DFT results

| formula | space group | system | lab value | theory | remark | result |
|---|---|---|---|---|---|---|
| AlAs3Ga2(010) surface | Imm2, no. 44 | slab thickness = 18.3 Å | - | DFT (PBE) | - | surface energy γ 0.55 J/m² |
| Ti2CdPb | Pmmm | Al substituting for Cd, 1 in 8 | - | SevenNet-l3i5 (machine-learned potential) | - | substitution energy -0.89 eV |
| ordered Sb2Se0.5Te2.5 | C2/m, no. 12 | sheet, thickness 1 layer | - | r2SCAN meta-GGA | doubtful: it includes the strain energy of another functional's geometry | formation energy -0.14 eV/atom |
| Ag2AlGaTe4 | I-4, no. 82 | Va(Ag)^0 (site 2 of 2), 32-atom supercell | - | DFT (PBEsol) | - | theoretical maximum gap around the Fermi energy 0.802 eV; theoretical HOMO-LUMO energy gap ΔEHL 0.000 eV |
| MgHg2 | C2/m | (001) surface, 20.3 Å film | - | DFT (PBE) | doubtful: it includes the strain energy of another functional's geometry | surface energy γ 0.96 J/m² |
| Ni5Pd2Pt | P4/mmm, no. 123 | - | - | r2SCAN meta-GGA | - | electronic density of states near the Fermi level (within about 0.4 eV) 1.132 states/eV per atom; spin polarization ratio near the Fermi energy -72.73 %; largest on-site spin moment 0.936 μB |
| MoCrO5S | Pm | - | - | PBE+D3(BJ) | doubtful | hole conductivity effective mass (directional harmonic mean) 2.221 m₀ |
| Bi3SbSe5Te | - | sheet | - | DFT (PBE) | - | E_vac − E_CBM 4.90 eV |
| WMo3Se8 | Pmm2 | neutral W-on-Se antisite (site 4 of 4), 24-atom cell | - | rev-vdW-DF2 | - | average outward movement of the atoms coordinating the defect site -0.079 Å; maximum displacement of a host atom from its unrelaxed position 0.088 Å |
| CsO6Os2 | I41/amd, no. 141 | Rb(Cs), substitution level 1/4 | - | DFT (PBEsol) | - | electronic density of states near the Fermi level (within about 0.4 eV) 0.594 states/eV per atom |
| GaInN3Sc | Imm2, no. 44 | Va(Sc)^0, -2.4% biaxial strain in the (001) plane ({001} in the parent tetragonal cell), 30-atom supercell, referenced to the pure elements | - | TPSS | doubtful: it includes the strain energy of another functional's geometry | defect formation enthalpy ΔHf 8.96 eV |
| O2Ti(B) | - | - | band gap 3.0 eV (TiO2 (B), n-type) | HSE06 hybrid DFT | - | theoretical band gap 4.28 eV |
| ordered InSe0.75S0.25 | P3m1, no. 156 | Va(Se)^0 (site 2 of 3), 32-atom supercell | - | HSE06@PBE | - | theoretical maximum gap around the Fermi energy 0.853 eV; theoretical HOMO-LUMO energy gap ΔEHL 0.853 eV |
| ordered AlP0.5As0.5(11-20) surface | R3m, no. 160 | slab thickness = 5.9 Å | - | HSE06 hybrid DFT | - | E_vac − E_CBM 4.97 eV |
| SSe3SnZr | Cm, no. 8 | - | - | PET-MAD-S 1.6+D3(BJ) (machine-learned potential) | without LO-TO splitting | highest Γ-point phonon frequency 307 1/cm |
| F8Mn3Zn | P2/m, no. 10 | - | - | SevenNet-0 (machine-learned potential) | - | volume 13.4 Å3/atom |
| CuH2O5S | P-1, no. 2 | sheet, number of layers: 2 | - | r2SCAN+rVV10 | - | E_vac − E_CBM 6.24 eV |
| SnAl2GeO6 | R3 | - | - | DFT-LDA | doubtful: it includes the strain energy of another functional's geometry | formation energy -2.40 eV/atom |
| CHfN2Zr2 | P3m1, no. 156 | P(C), 11.1% P-doped | - | DFT (PBEsol) | - | electronic density of states near the Fermi level (within about 0.4 eV) 0.292 states/eV per atom |
| Al3As3In2P2 | Cm, no. 8 | - | - | DFT (PBE) | - | formation energy -0.41 eV/atom |
| RuCoSi2 | - | (100) film, about 9 Å thick, with Pd for the outermost Ru | - | DFT (PBE) | - | total magnetic moment per atom 0.13 μB per atom |
| Mg2N4SiSn(100) surface | I-4, no. 82 | slab thickness = 4.7 Å | - | PBE+D3 | - | E_vac − E_VBM 4.44 eV |
| MoS4Se4W3 | Pm, no. 6 | Se(W)^0 (site 1 of 3), 24-atom supercell | - | PBE+D3(BJ) | - | average outward movement of the atoms coordinating the defect site 0.074 Å; maximum displacement of a host atom from its unrelaxed position 0.147 Å |
| Hf2Ta2NbC5 | Cm | Sc substituting for Ta (site 2 of 2), 1 in 6 | - | r2SCAN meta-GGA | - | electronic density of states near the Fermi level (within about 0.4 eV) 0.233 states/eV per atom |